monoclinic hafnium(IV) oxide, Cr<sub>Hf</sub>, charge 0, spin 1, about C1 symmetry, nucleus: Cr with 6 O at 1.80 to 2.28 Å, part of the defect and with the most spin by HSE06 → spin-up minus spin-down electron count in the atom's Voronoi cell 2.072 electrons, PAW-sphere s spin population of the atom 0.019 electrons, spin-up minus spin-down p occupation in the atom's PAW sphere 0.018 electrons, integrated d spin density inside the atomic PAW sphere 2.043 electrons
the gas-phase dissociation GeCl3(Me-amd) → GeCl3 + Me-amd, Me-amd: N,N'-dimethylacetamidinato by B2GP-PLYP-D3(BJ)//ωB97X-D3(BJ) (remark: not checked against measurements) → bond dissociation energy (BDE) at 0 K 3.54 eV
Mg-doped polar orthorhombic HfO<sub>2</sub> (Pca2₁) with Mg on 3.12% of cation sites and charge-compensating vacancies on 1.56% of O sites, (111) film, -1% epitaxial strain, one Hf<sub>31</sub>MgO<sub>63</sub> SQS supercell by r²SCAN+rVV10 → average AIM (Bader) charge of Mg 1.77 e, average AIM (Bader) charge of Hf 2.73 e, average AIM (Bader) charge of O -1.37 e
amorphous SiO<sub>2</sub> with a surface OH density of 4.1 nm⁻², C atom (in a molecule with no bond to the surface; bonded to 3 H and C) of intact adsorbed EtSH, adsorbed at an areal density of 0.69/nm² by PBEsol ΔSCF on r²SCAN+rVV10 geometries (remark: its lab check passed, but had no case like this; one small patch, and a learned potential made the glass; the surface is metastable, as it has a lower form) → C 1s binding energy (referenced to the vacuum level of the adsorbate-free surface, calibrated to one measured line) 290.05 eV
indium gallium zinc oxide in P2/m, Va<sub>In</sub>, with an ordered cation distribution, In sublattice site surrounded by 6 O at 2.19 Å on average, net spin moment 1 μB when the charge is -2 and 0 μB when it is -3 by DD-r²SCAN + one-dimensional multiphonon theory with HSE06 coupling (remark: from an extrapolated curve; near or past the s-wave limit, so it only shows fast capture; such values missed their lab check badly, and real capture can be far faster) → direct MPE hole capture cross section at 300 K (initial charge -3) 6.1e-16 cm²
tantalum monophosphide in I4<sub>1</sub>md, slip on (001) with slip vector [010], d = 1.90 Å between the atomic planes on either side of the cut by RPBE on r²SCAN geometries (remark: not checked against measurements) → unstable SFE with out-of-plane relaxation only 2377 mJ/m²
Mo adatom on bare AlN(10-10), adsorption only, no surface reaction by HSE06+D3(BJ)//r²SCAN+rVV10 (remark: the same calculation in r2SCAN+rVV10 missed its lab check) → E<sub>bind</sub> vs. free atom (> 0 if bound) 2.35 eV
amorphous In-Ga-Zn-O (In:Ga:Zn = 2:1:1), O atom (bonded to 2 In and 1 Ga; 2.99 Å from the defect) at an O vacancy (charge +2; the missing O was bonded to 3 In and 1 Zn; nearest metals In at 2.1 Å, In at 2.4 Å, Zn at 2.5 Å, In at 2.8 Å and Zn at 3.1 Å) by r²SCAN (remark: such values missed their lab check; a learned potential made the glass; includes a lasting rearrangement of the glass) → oxygen-17 quadrupolar coupling C_Q 4.85 MHz, quadrupolar asymmetry parameter η<sub>Q</sub> 0.28
gas-phase dissociative ionization e⁻ + ZnMe(OSiMe3) → ZnMe⁺ + OSiMe3 + 2 e⁻ by ωB97M-V//ωB97X-D3(BJ) (remark: not checked against measurements) → 0 K thermochemical threshold energy 11.85 eV
reaction Ru(cymene)(chd)(g) + 5 H2(g) → Ru(s) + 8 C2H4(g), chd: 1,3-cyclohexadiene, cymene: p-cymene by rev-vdW-DF2 (remark: this method missed its lab check, putting depositions too far uphill) → ZPE-uncorrected reaction energy (electronic energies only) 2.96 eV, Gibbs free energy change at 200 °C for gaseous reactants and products each at 1 bar 0.70 eV, Gibbs free energy change at 300 °C for gaseous reactants and products each at 1 bar 0.15 eV, Gibbs free energy change at 400 °C for gaseous reactants and products each at 1 bar -0.38 eV
4H-SiC in P63mc, vacancy of C next to a vacancy of Si, 4H polytype, charge -3, spin 1/2, on the hexagonal site of C and the quasi-cubic site of Si, about Cs symmetry, nucleus: Si with 4 C at 1.87 to 1.90 Å, 6.2 Å from the atom with the most spin, mean of 2 alike by r²SCAN on HSE06 geometries → spin-up minus spin-down electron count in the atom's Voronoi cell 0.011 electrons
nitrogen incorporated in place of oxygen in an amorphous Ga-Zn-O network (Ga-to-Zn ratio of 1 to 5), mean over 5 sites with 4 Zn around the replaced O by HSE06 (remark: a learned potential made the glass; not checked against measurements, and a related check on crystals missed; the RPA puts such levels lower in energy) → transition level (+/-) below E<sub>c</sub> 1.13 eV
tantalum trialuminide in I4/mmm, Ta<sub>i</sub>, D0_22 structure by r²SCAN (remark: not checked against measurements; its lowest form is Ta on Al's site plus Al interstitial) → activation volume of migration along the c axis 6.8 Å3, Vineyard prefactor of the jump rate, c-axis hop 58 THz, modulus of the saddle-point imaginary phonon frequency for c-axis migration 4.4 THz
the gas-phase dissociative electron attachment e⁻ + RuF → Ru⁻ + F by r²SCAN-D4//ωB97X-D3(BJ) (remark: not checked against measurements; includes a large, rough spin-orbit shift; an atom's spin-orbit lowering may be too small) → 0 K thermochemical threshold energy 3.54 eV
bare MgO(100) surface, C atom (in C2H3O2; bonded to 2 O and C) of reacted acetic acid (split into C2H3O2 (on Mg) and H (on O)), adsorbed at an areal density of 0.71/nm² by r²SCAN+rVV10 (remark: other products may be lower) → smallest bond length d(C–O) 1.26 Å, largest bonded C–O distance 1.27 Å, interatomic distance between bonded C atoms 1.51 Å, height h above the top non-H atom of the adsorbate-free slab 2.7 Å
gas-phase dissociative electron attachment e⁻ + MePO3H2 → CH2P(O)(OH)2 + H⁻, parent molecule: methylphosphonic acid by ωB97M-V//ωB97X-D3(BJ) (remark: not checked against measurements) → 0 K thermochemical threshold energy 3.66 eV
Ti<sub>2</sub>InN MAX phase, r2SCAN-relaxed structure by r²SCAN + SOC → resistivity–mean free path product for transport along a, constant-λ approximation 18.5 ×10⁻¹⁶ Ω m², c-axis ρ₀λ figure of merit in the constant-mean-free-path approximation 14.6 ×10⁻¹⁶ Ω m², ρ<sub>0λ</sub> from the directionally averaged conductivity in the constant-mean-free-path approximation 17.0 ×10⁻¹⁶ Ω m²
Y–Cd pair (neutral atoms, isolated), state: lowest found, ratio: interaction energy / unscreened nuclear repulsion energy by scalar-relativistic r²SCAN (remark: not checked against measurements) → screening function at r = 1.3 Å 0.00300, screening function at r = 1.4 Å 0.00221, screening function at r = 1.5 Å 0.00164, screening function at r = 1.6 Å 0.00122, screening function at r = 1.8 Å 0.000674, screening function at r = 2 Å 0.000363
5-layer stack of WS2 in AbA CaC AcA CaC AcA stacking, anion positions in capital letters, lowest atomic plane first by HSE06-D3(BJ) on r²SCAN+rVV10 geometries (remark: not checked against measurements) → electrostatic potential difference (vacuum above minus vacuum below) 48.8 mV, 2D electric polarization along the upward surface normal 0.432 pC/m
amorphous gallium zinc oxide with an atomic Ga:Zn ratio of 5:1, Ga atom (neighbours O at 1.84, 1.84, 1.86 and 1.92 Å; nearest metal Ga at 3.03 Å; 3.19 Å from the defect) at an O vacancy (charge +1; the missing O was bonded to 2 Ga and 1 Zn; nearest metals Ga at 1.8 Å, Ga at 2.1 Å, Zn at 2.4 Å, Ga at 2.8 Å and Ga at 3.2 Å) by r²SCAN (remark: a learned potential made the glass; this form is never the stable one in HSE06) → integrated s spin density within the atom's PAW sphere 0.005 electrons, on-site p spin magnetisation within the PAW radius -0.001 electrons, d contribution to the atomic spin moment inside the PAW sphere 0.000 electrons
Ca-doped polar orthorhombic Hf<sub>0.5</sub>Zr<sub>0.5</sub>O<sub>2</sub> (Pca2₁) with Ca on 3.12% of cation sites and charge-compensating vacancies on 1.56% of O sites, (111) layer strained biaxially by -1%, random alloy modelled by a single Zr<sub>16</sub>Hf<sub>15</sub>CaO<sub>63</sub> SQS, no domain walls, long axis as 1 and polarization direction as 3, fluorite taken as the nonpolar reference by PBEsol (remark: not checked against measurements) → second-order elastic constant C44 83 GPa, second-order elastic constant C55 83 GPa, second-order elastic constant C66 118 GPa
gaseous Li(acnac), acnac: 4-methylamino-3-penten-2-onato by PBE0-D3(BJ) → Li-N bond length (central atom to ligand) 1.873 Å, Li-O bond length (central atom to ligand) 1.746 Å, IAO partial charge of the central Li atom 0.86 e, Bader charge of the central Li atom 0.90 e
aqueous half-reaction [Sn(C6H4O2)(OH)2(H2O)2] + 2 H⁺ + 2 e⁻ ⇌ [Sn(C6H4O2)(H2O)2] + 2 H2O, ligand, in any protonation state: catecholate by r²SCAN-D4/SMD//B3LYP-D4 with no outer waters (remark: the same calculation in ωB97M-V/SMD missed its lab check; the method's mean absolute error on like measurements is 0.26 V) → standard reduction potential E° versus the standard hydrogen electrode 0.22 V
tetragonal (P42/nmc) HfO2 with Y on 6.25% of the cation sites and compensating vacancies on 1.56% of the O sites, clamped to the polar phase's (001) plane at +2% biaxial strain, in its own lowest orientation, one quasi-random Hf30Y2O63 cell by LDA (remark: the same calculation in r2SCAN+rVV10 missed its lab check; the tetragonal cell is distorted, and is tetragonal only on average) → mean static relative permittivity at constant strain 28.4, static permittivity normal to the film at fixed strain, with its fourfold axis in the film's plane 27.1, lowest principal static κ at fixed strain 17.7, median principal value of the static relative permittivity tensor, constant strain 26.7, highest principal static relative permittivity at constant strain 40.8